Simulation summary

Formula & Symmetry & System & Theory & Remark & Result \\
\hline
tetragonal CrIr$_{4}$(001) & #87 & slab thickness = 3.8 Å & r2SCAN+rVV10 & doubtful & N(E) within ~0.2 eV of E$_{F}$ 1.270 states/eV per atom; spin polarization around the Fermi energy 29.23 %; highest spin moment of any atom 3.420 μ_B \\
hexagonal BaCdOPo & #186 & - & PET-MAD-S 1.6 (machine-learned potential) & - & mean atomic volume 29.0 Å3/atom \\
monoclinic ZnSnPBi & #9 & - & PET-MAD-S 1.6 (machine-learned potential) & - & bulk modulus 50 GPa \\
monoclinic Cu$_{2}$ZrS$_{3}$ & #12 & - & r2SCAN-L & doubtful: it includes the strain energy of another functional's geometry & formation enthalpy -1.00 eV/atom \\
orthorhombic RbMnO$_{4}$(001) & #62 & slab thickness = 7.6 Å & DFT (PBEsol) & - & surface energy per unit area 0.10 J m⁻² \\
triclinic Cu$_{10}$Sn$_{5}$Te$_{13}$I$_{2}$ & #1 & large pair separation & r2SCAN meta-GGA & doubtful: the average over energy may be far from the value at the Fermi level itself, and can even change the other way & N(E) within ~0.4 eV of E$_{F}$ 0.307 states/eV per atom \\
rhombohedral Y$_{6}$MoO$_{12}$ & #148 & Hf$_\text{Y}$ defect, on 1 of 12 sublattice sites & B1WC & - & computed occupied-unoccupied gap 1.695 eV; total spin magnetic moment of the cell 1 μ_B \\
CrB-type NiB & - & O$_\text{B}$ defect, on 1 of 12 sublattice sites & DFT-LDA & doubtful: it includes the strain energy of another functional's geometry & substitutional energy 0.65 eV \\
tetragonal Ir$_{3}$Co$_{4}$(001) & #139 & slab thickness = 12.2 Å & DFT (PBEsol) & - & workfunction 5.63 eV \\
L12 Pt$_{3}$Sn & - & - & revTPSS & - & N(E) within ~0.4 eV of E$_{F}$ 0.345 states/eV per atom \\
PtPdZn4 & C2/m & (100) surface, 12.2 Å film & r2SCAN meta-GGA & - & surface energy per unit area 1.03 J m⁻² \\
hexagonal BaRh$_{3}$Ge$_{2}$ & #191 & Al$_\text{Ge}$ defect, on 1 of 12 sublattice sites & rev-vdW-DF2 & - & N(E) within ~0.4 eV of E$_{F}$ 0.387 states/eV per atom \\
HfTa2Nb2 & R-3m & (10-10) surface, 10.9 Å film & r2SCAN+SOC & - & workfunction 3.70 eV \\
FeOBr & P2/c & - & rVV10 & - & cell length a 3.519 angstrom; length of lattice vector b 8.294 angstrom; c-axis length 5.050 angstrom \\
perovskite GdInO$_{3}$ & - & - & TASK & - & highest spin moment of any atom 6.752 μ_B \\
rhombohedral Cd$_{4}$La$_{3}$GdPd$_{8}$ & #166 & - & MACE-MPA-0 (machine-learned potential) & - & formation enthalpy -0.68 eV/atom \\
monoclinic Mg$_{5}$Ag$_{5}$Zn$_{2}$ & #12 & neutral V$_\text{Mg}$ defect (site 2 of 3), supercell of 36 atoms & SG4 & - & N(E) within ~0.4 eV of E$_{F}$ 0.314 states/eV per atom \\
rhombohedral Pb$_{3}$SnSeTe$_{3}$ & #160 & Sb$_\text{Te}$ defect (site 1 of 3), on 1 of 12 sublattice sites & HSE06 hybrid DFT & doubtful: the cells may differ in a second way, such as a distortion that only some of them made, so their differences needn't come from the stated change & computed largest spacing between adjacent energy levels near the Fermi level 0.625 eV \\
Au3AgZn4 & R-3m & neutral Au vacancy (14-fold site), 32-atom cell, from the pure elements & HSE06 hybrid DFT & doubtful: it includes the strain energy of another functional's geometry & defect formation energy 0.88 eV \\
orthorhombic Ca$_{2}$SnO$_{4}$ & #55 & Mo$_\text{Ca}$ defect, on 1 of 8 sublattice sites & DFT (PBEsol) & - & substitutional energy 6.26 eV \\
monoclinic TaW$_{3}$Mo$_{3}$N$_{7}$ & #8 & neutral V$_\text{Mo}$ defect (site 3 of 3), supercell of 42 atoms & HSE06 hybrid DFT & - & N(E) within ~0.4 eV of E$_{F}$ 0.328 states/eV per atom \\
tetragonal BaAu$_{2}$Si(110) & #141 & slab thickness = 5.6 Å & DFT (PBEsol) & - & surface energy per unit area 0.74 J m⁻² \\
tetragonal Rb$_{2}$TaSCl$_{5}$ & #107 & As$_\text{S}$ defect, on 1 of 4 sublattice sites & HSE06 hybrid DFT & - & computed occupied-unoccupied gap 1.093 eV; total spin magnetic moment of the cell 1 μ_B; highest spin moment of any atom 0.353 μ_B \\
Au3Sb2 & Pbam & - & MVS & doubtful & N(E) within ~0.2 eV of E$_{F}$ 0.333 states/eV per atom \\
TaCo2Ni & P4/mmm & - & PBEsol+DMFT & - & largest long-lived d-shell local moment in the paramagnetic state 0.257 μ_B; maximum instantaneous local moment of a d shell 1.433 μ_B \\
tetragonal WMoAl$_{2}$(110) & #99 & slab thickness = 6.8 Å & r2SCAN meta-GGA & - & surface energy per unit area 2.04 J m⁻² \\
Fe6Ge6U & P6/mmm & Si replacing Ge (Si_Ge) (site 3 of 3), 5.56% Si-doped & DFT (PBEsol) & - & cell length a 4.999 angstrom; c-axis length 8.004 angstrom; mean dopant-site bond length (CN = 8) 2.577 angstrom; atomic volume change ΔΩ/Ω$_{0}$ -0.416 % \\
monoclinic ZrSnPtS$_{6}$ & #8 & two-dimensional (2D) nanosheet, 2-layer-thick film & r2SCAN meta-GGA & - & CBM depth below vacuum 5.18 eV \\
stannite Cu$_{2}$CdGeTe$_{4}$ & - & Ti$_\text{Cd}$ defect, on 1 of 5 sublattice sites & DFT (PBEsol) & doubtful & substitutional energy 0.25 eV \\
Na2LiRhH6 & Fm-3m & (110) surface, 7.6 Å film & r2SCAN meta-GGA & - & computed smallest direct gap 3.227 eV \\
tetragonal WSi(110) & #129 & slab thickness = 11.2 Å & r2SCAN meta-GGA & - & N(E) within ~0.2 eV of E$_{F}$ 0.422 states/eV per atom \\
tetragonal HfZrPd$_{2}$Cu$_{2}$Al$_{2}$ & #115 & - & HSE06 hybrid DFT & - & N(E) within ~0.4 eV of E$_{F}$ 0.307 states/eV per atom \\